First-principles data

| formula | space group | system | functional | remark | result |
|---|---|---|---|---|---|
| an extra Si atom in amorphous WSi2 | - | relaxed from the largest voids, mean over sites | RPBE on r²SCAN geometries | not checked against measurements; a learned potential made the glass | solution energy referenced to bulk Si 0.40 eV |
| Ru | - | Va_{Ru}-mediated Re_{Ru} diffusion, path: the lowest for long-range travel | RPBE | - | activation barrier for hopping 2.22 eV |
| Cu | Fm-3m | point defect O_{i}, lowest-energy site, O coordinated by 6 Cu | DFT-r2SCAN | rough, from a coarse k-mesh | defect relaxation volume 11.5 Å3 |
| wurtzite GaN with Y on 8.33% of the cation sites | - | (0001) film at +2% biaxial strain, one quasi-random Ga44Y4N48 cell, uniform polarization reversal through the layered hexagonal structure | DFT-PBEsol | the same calculation in r2SCAN+rVV10 missed its lab check; real films switch at far lower fields | forward intrinsic coercive field (maximum-slope estimate from the switching path) 32.4 MV/cm; intrinsic coercive field from max. dE/dP along the path, backward switching 32.4 MV/cm |
| the reaction NH3* + F* → NH2* + HF* on W(110) | - | - | optB88-vdW//rev-vdW-DF2 | not checked against measurements | reaction energy for separately adsorbed reactants and products 0.80 eV |
| a-SiO2 with an OH site density of 4.1 sites/nm² | - | reaction O-H* + Ru(cymene)(chd) → O-Ru(chd)(cymene·H)* (Ru(cymene)(chd) = (1,3-cyclohexadiene)(p-cymene)ruthenium) at a full inhibitor layer of acetic acid (bound by AcOH + OH* → C2H3O2* + H2O; 3.4 per nm²), less one molecule per cell,, cell footprint 1.45 nm², gas pressure set to 10 Pa | transition-state theory on HSE06-D3(BJ)//r²SCAN+rVV10 | not checked against measurements; an unconfirmed saddle; one patch of a glass that a learned potential made; the product can fall back, so it assumes a further step that takes 1 s; the slab has a lower form; with estimated vibrations | log10 of the site-normalized net reaction rate in s⁻¹ at 150 °C, with competing channels neglected -20.3; log10 of the site-normalized net reaction rate in s⁻¹ at 250 °C, with competing channels neglected -19.6; log10 of the site-normalized net reaction rate in s⁻¹ at 350 °C, with competing channels neglected -19.0 |
| amorphous Al2O3 sandwiched between W(110) electrodes with 6.2 additional O atoms/nm² | - | model's only W atom bonded to ten W and one O in the electrode in a stack | PBEsol on r²SCAN geometries | atoms' shifts narrowly missed their lab check; one small model of the interface; the stack has a lower, rebuilt form | initial-state contribution to the W 4f binding energy shift, referenced to the average over atoms inside the electrode 0.19 eV |
| Rh(111) (clean surface) | - | Al atom (bonded to 3 Cl, and to 3 Rh of the surface) of intact adsorbed AlCl3, coverage 1.01 × 10¹⁴ cm⁻² | RPBE ΔSCF on r²SCAN+rVV10 geometries | its lab check passed, but had no case like this; its calibration, in a metal, may not carry over; at best metastable, as a reacted form is lower | binding energy Eb of the aluminum 2p3/2 level with respect to the Fermi energy after calibration to one experimental line 73.54 eV |
| B3 (zinc blende) AlN substitutionally doped with 4.17 cation% Ca and 4.17 anion% O | - | zero stress, one Al46Ca2N46O2 special quasirandom structure (SQS) | r²SCAN+rVV10 | - | effective coordination number of Al 4.0; average first-shell bond length of Al 1.892 Å; effective coordination number of Ca 4.0; average first-shell bond length of Ca 2.206 Å; effective coordination number of N 3.9; average first-shell bond length of N 1.894 Å |
| NH2NH(ads) on NH-precovered Mo(110) with a NH areal density of 12.5 × 10^14 cm⁻² | - | in-plane cell area 1.12 nm² | rev-vdW-DF2 | - | minimum adsorbate–surface N–Mo distance 2.15 Å; d_N–H of the adsorbed species 1.03 Å; d_N–N of the adsorbed species 1.46 Å |
| gas-phase dissociation MgCl(OEt) → Mg(OEt) + Cl | - | - | B2GP-PLYP-D3(BJ)//ωB97X-D3(BJ) | not checked against measurements | BDE at 0 K 4.72 eV |
| hydroxylated m-HfO2(001), OH_br density = 7.6 nm⁻² (br = bridging) | - | reaction O-Hf(NEtMe)3* + H2O → O-Hf(NEtMe)2(OH)* + HNEtMe (co-reactant's ligand exchange; following O-H* + Hf(NEtMe)4 → O-Hf(NEtMe)3* + HNEtMe; the grafted Hf is bonded to two O and one OH of the surface), A = 1.06 nm² per surface cell | r²SCAN+rVV10 | - | Hf-O bond length of the newly formed bond in the product 1.95 Å |
| non-crystalline In-Zn oxide of metal composition In:Zn = 5:1 | - | In atom (bonded to 6 O; 2.67 Å from the defect) at interstitial H (charge +1; as a hydroxyl; nearest metals In at 2.6 Å, In at 2.7 Å, In at 2.9 Å, In at 3.0 Å and In at 3.2 Å) | DFT-r2SCAN | such values missed their lab check, which had only other elements; a learned potential made the glass; the sign means little, as η is near 1 | ¹¹⁵In quadrupolar coupling constant C_Q -221 MHz; electric field gradient asymmetry parameter 0.92 |
| Ca-Hf co-doped wurtzite AlN with 16.7% Ca and 16.7% Hf on the cation sites | - | (0001) layer biaxially strained by +1%, one Al32Ca8Hf8N48 quasirandom cell, no configurational averaging | DFT-r2SCAN | not checked against measurements | static relative permittivity εr normal to c at constant strain 9.83; low-frequency dielectric constant for E ∥ c, clamped cell 13.13 |
| C at the Ir(111)/TiN(111) coincidence interface with N-terminated TiN | - | areal solute density 1/1.02 nm⁻², commensurate 16:13 surface cells, θ = 13.9°, ε(TiN) = 0.8%, 0.8% | RPBE | not checked against measurements; an idealized interface, with no sites tried inside the TiN | E_seg,min (from a bulk Ir interstitial site, negative if bound) -1.27 eV |
| *Al(CH2CHCH2)I → *Al(CH2CHCH2) + *I on the Al/Rh-terminated RhAl(110) facet | - | - | rev-vdW-DF2 | this method puts whole depositions too far uphill | reaction energy for separately adsorbed reactants and products -0.21 eV |
| interstitial Mg atom in normal-density a-SiO2 generated by bond switching | - | averaged over the lowest-energy site in each cell | PBEsol on r²SCAN geometries | not checked against measurements; the glass is a bond-switching model | charge-state transition level (+2/0) referenced to the VBM 3.12 eV |
| amorphous In-Zn oxide (In:Zn = 1:1) | - | Zn atom (bonded to 4 O; 3.43 Å from the defect) at interstitial H (charge -1; as a hydroxyl; nearest metals Zn at 2.4 Å, Zn at 2.4 Å, Zn at 2.5 Å, In at 2.7 Å and In at 3.0 Å) | DFT-r2SCAN | such values missed their lab check; a learned potential made the glass; it may ionize in a larger cell; metals trap two of the electrons, and in HSE06 such forms are almost never as stable as charge +1 | ⁶⁷Zn NMR quadrupolar coupling parameter C_Q 31.3 MHz; electric field gradient asymmetry parameter 0.82 |
| Mo3Pd2N | P4132 | r2SCAN structure | HSE06 + Boltzmann transport with a constant mean free path | the same calculation in r2SCAN missed its lab check; the mean Hall coefficient's sign depends on the scattering that is assumed | apparent charge-carrier density from the modulus of the mean Hall constant at 295 K 0.529 ×10²² cm⁻³; carrier Hall mobility normalised to a mean free path of 1 nm at 295 K 2.25 cm² V⁻¹ s⁻¹ |
| bare Pt(111) slab | - | tetrakis(dimethylamido)hafnium adsorbed on a full inhibitor layer of bis(dimethylamino)dimethylsilane (bound by SiMe2(NMe2)2 → SiC6H17N2* + ½ H2; 1.2 per nm²), A = 1.67 nm² per cell | optB88-vdW//r²SCAN+rVV10 | not checked against measurements | energy of molecular adsorption, with negative values meaning bound -1.31 eV |
| Al3Sc | Pm-3m | Sc vacancy | LAK + defect scattering theory | not checked against measurements | residual resistivity per atomic percent in the dilute limit 13.0 μΩ cm per at.% |
| first transition state in the aqueous cleavage of the B-F bond of [B(OH)2F-F]⁻ by acid hydrolysis with H3O⁺ | - | 3 further explicit waters, etchant at 1 mol/L, dissociative path; at this point: B-F breaks and H transfer | ωB97M-V/SMD//B3LYP-D4 | - | B-F WBO (bond to leaving group) 0.24; IAO charge on the central B atom 1.02 e; IAO-derived partial atomic charge on the F being displaced -0.58 e |
| non-crystalline In-Ga oxide of metal composition In:Ga = 1:1 | - | O atom (neighbours Ga at 1.80 Å (which has 4 O), In at 2.14 Å (6 O), In at 2.22 Å (6 O)), sample 4, generated by quenching, no defect introduced, smeared by 1 eV, energy axis anchored to the peak position measured for ZnO | LAK with a full core hole on r²SCAN geometries | not checked against measurements; a learned potential made the glass | O K-edge absorption intensity at the top of peak 1 of 4 (as a cross section) 1.00 Mb; cross section at the 2nd of 4 maxima in the O K-edge NEXAFS 0.77 Mb; O K-edge XAS peak height (absolute cross section, 3rd of 4 peaks) 0.65 Mb; O K-edge XAS peak cross-section (peak 4 of 4) 0.42 Mb |
| Cu→Al substitution (Cu in place of Al) at the Σ3 (111)[1-10] symmetric tilt GB in CsCl-structure RuAl | - | 1 solute atom per 0.62 nm² | DFT-PBEsol | not checked against measurements | E_seg,min (from a substitutional site in bulk RuAl, negative if bound) -0.53 eV |
| clean In0.5Ga0.5As(110) with adsorbed CF2 | - | molecular adsorption, coverage 0.69 nm⁻² | r²SCAN+rVV10 | the alloy is an ordered stand-in; a bond of the surface opens | Q_Bader(adsorbate), net -0.76 e; vacuum level shift ΔE_vac due to adsorption 0.22 eV |
| a free-standing (10-10) film of 7 cation layers cut from wurtzite (P63mc) AlN | - | bare | one-shot HSE06 on r²SCAN+rVV10 orbitals and geometries | not checked against measurements; the k-mesh can miss a band edge | energy from the valence band maximum to the vacuum level (average of both surfaces) 6.45 eV; mean of the top- and bottom-surface EAs 2.46 eV; calculated band gap (counting any surface states) 3.99 eV |
| CH3CH adsorbed on Si-terminated MnP-type RhSi(011) (axes b < a < c) | - | - | optB88-vdW//rev-vdW-DF2 | the same calculation in rev-vdW-DF2 missed its lab check | ΔEf [CH4(g)/H2(g) reference] 1.43 eV |
| amorphous InGaZnO4 | - | O atom (bonded to 3 Ga; 2.65 Å from the defect) at an O vacancy (charge +2; the missing O was bonded to 2 Ga and 1 Zn; nearest metals Zn at 1.6 Å, Ga at 2.3 Å, Ga at 2.3 Å, Ga at 2.6 Å and Ga at 3.2 Å) | LAK on r²SCAN geometries | such values missed their lab check; a learned potential made the glass | NQCC C_Q for ¹⁷O 4.30 MHz |
| Ir(111)-(2×2) with 0.25 ML of O in fcc sites | - | Cl atom (bonded to Al, and to Ir of the surface) of intact adsorbed AlCl3, coverage 0.98 × 10¹⁴ cm⁻² | r²SCAN ΔSCF on r²SCAN+rVV10 geometries | not checked against measurements | ΔBE(Cl 2p3/2) vs. Cl bonded to Al in AlCl3(g) (adsorbate-free surface work function Φ added) -2.23 eV; Cl 2p3/2 CLS in the initial-state approximation, relative to Cl bonded to Al in gas-phase AlCl3, after addition of the adsorbate-free slab's work function 0.67 eV; final-state relaxation contribution to the Cl 2p3/2 chemical shift from chlorine bonded to aluminum in the free AlCl3 molecule, vacuum-referenced by adding the adsorbate-free surface's work function -2.90 eV |
| diamond cubic Si | Fd-3m | interstitial Mg, net spin 0 μB at charge +2 and 1 μB at charge +1 | DD-r²SCAN | depends on the cell's size; such values missed their lab check | emission linewidth at 0 K for electron capture by the +2 charge state 0.03 eV; full width at half maximum of the emission band at 0 K for hole capture at charge +1 0.03 eV |
| a shorted capacitor of wurtzite Al0.67Sc0.33N (0001) between B-ended ZrB2(0001) electrodes | - | 8 cation planes thick, ordered alloy with zigzag chains of the rarer cation, AlB2-type ZrB2 strained to fit the film, abrupt single-domain model | RPBE on r²SCAN+rVV10 geometries | the same calculation in HSE06 missed its lab check | electron Schottky barrier height with polarization pointing away from the interface 1.10 eV; conduction-band offset from the electrode Fermi level (P toward the interface) 2.14 eV; p-type Schottky barrier with polarisation pointing away from the interface 2.07 eV; hole SBH at the interface on the head side of the polarization vector 1.03 eV |
| gas-phase dissociative electron attachment e⁻ + Ti(NMe2)(OH)3 → Ti(NMe2)(OH)2 + OH⁻ | - | - | B2GP-PLYP-D3(BJ)//ωB97X-D3(BJ) | not checked against measurements | thermodynamic threshold energy at 0 K 2.92 eV |